Computed values

We ran TPSS on SnPb3 (space group Pmmn) (lattice parameters set to GePb3 values) and found that its density of states within about 0.2 eV of the Fermi level is 0.196 states/eV per atom. We ran PET-OMat-S (machine-learned potential) on LaYAl2 (space group Amm2) and found that its lowest optical phonon at the zone centre (negative if imaginary) is 102.6 cm⁻¹. We ran PBEsol on ordered Zn0.5Mg0.5Se (space group Cm) (Cm ordering) and found that its energy of formation is -0.92 eV/atom. When Cs2PbCl4 (space group C2/m) is calculated with N12 (remark: doubtful: it relaxed to a cell whose proportions differ from the given one's by over 8%), the calculated band gap is 3.45 eV.